Computed values

According to r2SCAN+rVV10+SOC, As substituting for In (AsIn) in L12 Ag3In (1-in-8 replacement) has a density of states within about 0.4 eV of the Fermi level of 0.324 states/eV per atom. According to SCAN+rVV10, HfAu2In (Fm-3m) has a density of states within about 0.4 eV of the Fermi level of 0.293 states/eV per atom. According to r2SCAN meta-GGA, Hf substituting for Ti (site 4 of 4) in Ti4Ru2NiAl9 (P4mm) (1 in 8) has a density of states within about 0.4 eV of the Fermi level of 0.618 states/eV per atom. According to HSE06 hybrid DFT, Pd substituting for Pt (PdPt) in Pt2NiCu3 (No. 12) (1-in-12 replacement) has a density of states within about 0.4 eV of the Fermi level of 0.359 states/eV per atom. According to HSE06 hybrid DFT, Hf substituting for W (HfW) in WRuB4 (No. 187) (1-in-4 replacement) has a density of states within about 0.4 eV of the Fermi level of 0.236 states/eV per atom. At the r2SCAN meta-GGA level, neutral He at an interstitial site (He(i)) in Pd2AgSn (No. 123) (32-atom supercell) shows a density of states within about 0.4 eV of the Fermi level of 0.437 states/eV per atom. According to MS-PBEl, Au substituting for Cu (AuCu) in TiCuAl (No. 107) (1-in-9 replacement) has a density of states within about 0.4 eV of the Fermi level of 0.655 states/eV per atom. At the DFT (PBEsol) level, a neutral Rh vacancy in LaRhAl4Si2 (P4/mmm) (32-atom cell) shows a density of states within about 0.4 eV of the Fermi level of 0.389 states/eV per atom. According to N12, Sc3Co8Sn (No. 156) has a density of states within about 0.4 eV of the Fermi level of 1.304 states/eV per atom, a spin polarisation near the Fermi level of -37.78 % and a largest spin moment on one atom of 0.993 μB. According to vdW-DF2, Co substituting for Ni (CoNi) (3-fold site) in IrNi2AgO6 (No. 146) (with 12.5% cobalt) has a density of states within about 0.4 eV of the Fermi level of 0.710 states/eV per atom, a spin polarisation near the Fermi level of 3.25 %, a net spin moment of the cell of 7.936 μB and a largest spin moment on one atom of 1.003 μB. According to HSE06 hybrid DFT, Hf4TiCN4 (No. 87) has a density of states within about 0.4 eV of the Fermi level of 0.256 states/eV per atom. At the DFT (PBEsol) level, NbMnRu2 (P4/mmm) shows a density of states within about 0.4 eV of the Fermi level of 0.658 states/eV per atom, a spin polarisation near the Fermi level of 25.17 % and a largest spin moment on one atom of 3.294 μB. According to r2SCAN+D3(BJ), Sb substituting for Se (SbSe) (site 2 of 4) in 6R-tantalum diselenide (No. 160) (1-in-16 replacement) has a density of states within about 0.4 eV of the Fermi level of 0.538 states/eV per atom. According to BEEF-vdW, MnZnGa2 (P4/mmm) has a density of states within about 0.4 eV of the Fermi level of 0.327 states/eV per atom and a largest spin moment on one atom of 2.955 μB. At the r2SCAN meta-GGA level, Fe substituting for Mn in YMnCo4 (F-43m) (1 in 4) shows a density of states within about 0.4 eV of the Fermi level of 0.861 states/eV per atom, a spin polarisation near the Fermi level of -64.54 %, a net spin moment of the cell of 39.34 μB and a largest spin moment on one atom of 3.968 μB. At the HSE06+D3(BJ) level, Ca substituting for Ta (CaTa) (13-fold site) in Ta2Se (No. 129) (1-in-16 replacement) shows a density of states within about 0.4 eV of the Fermi level of 0.308 states/eV per atom. At the HSE06 hybrid DFT level, ordered Ba0.5Sr0.5Al2 (No. 216) shows a density of states within about 0.4 eV of the Fermi level of 0.433 states/eV per atom. According to DFT (PBEsol), neutral H at an interstitial site (H(i)) in HfCuGaAl (No. 47) (32-atom supercell) has a density of states within about 0.4 eV of the Fermi level of 0.321 states/eV per atom. According to DFT (PBEsol), Ca2AgZn4Ge3 (No. 115) has a density of states within about 0.4 eV of the Fermi level of 0.260 states/eV per atom. At the r2SCAN meta-GGA level, Pb substituting for Pt (PbPt) in Pt3Bi2Se2 (No. 199) (1-in-12 replacement) shows a density of states within about 0.4 eV of the Fermi level of 0.305 states/eV per atom. According to DFT (PBEsol), AgSn5 (No. 69) has a density of states within about 0.4 eV of the Fermi level of 0.455 states/eV per atom. At the r2SCAN meta-GGA level, Cl substituting for B (ClB) in Hf2Ru6B (No. 225) (1-in-4 replacement) shows a density of states within about 0.4 eV of the Fermi level of 0.894 states/eV per atom. At the r2SCAN+rVV10 level, Mn6Co5Ni (No. 71) shows a density of states within about 0.4 eV of the Fermi level of 0.686 states/eV per atom, a spin polarisation near the Fermi level of 73.28 % and a largest spin moment on one atom of 3.204 μB. At the r2SCAN meta-GGA level, a neutral Mn vacancy (VMn) in MnRh5 (No. 123) (48-atom supercell) shows a density of states within about 0.4 eV of the Fermi level of 1.179 states/eV per atom, a spin polarisation near the Fermi level of 1.70 %, a net spin moment of the cell of 2.379 μB and a largest spin moment on one atom of 3.739 μB. At the r2SCAN meta-GGA level, a neutral native N interstitial (N(i)) in Y3N2 (No. 166) (35-atom supercell) shows a density of states within about 0.4 eV of the Fermi level of 0.493 states/eV per atom. At the DFT (PBEsol) level, Pb substituting for Al (4-fold site) in Sr2Pt4Al3Si (C222) (1 in 9) shows a density of states within about 0.4 eV of the Fermi level of 0.464 states/eV per atom. At the r2SCAN+D3(BJ) level, Sb substituting for S (Sb(S)) (site 1 of 6) in WVS3Se (No. 156) (1-in-18 replacement) shows a density of states within about 0.4 eV of the Fermi level of 0.297 states/eV per atom, a spin polarisation near the Fermi level of -35.80 %, a net spin moment of the cell of 6.562 μB and a largest spin moment on one atom of 0.988 μB. According to DFT (PBEsol), CaMg4Ir (Pmma) has a density of states within about 0.4 eV of the Fermi level of 0.501 states/eV per atom. According to r2SCAN meta-GGA, Pt substituting for Rh in ScRhSi3 (Cmmm) (25% Pt) has a density of states within about 0.4 eV of the Fermi level of 0.350 states/eV per atom. According to DFT (PBEsol), Si substituting for Sn (SiSn) in ordered Sn0.1Ge0.9 (No. 119) (1-in-5 replacement) has a density of states within about 0.4 eV of the Fermi level of 0.052 states/eV per atom. At the AM05 level, Ti2Si3 (No. 194) shows a density of states within about 0.4 eV of the Fermi level of 0.563 states/eV per atom. According to r2SCAN+SOC, Y6BS5 (No. 12) has a density of states within about 0.4 eV of the Fermi level of 0.314 states/eV per atom.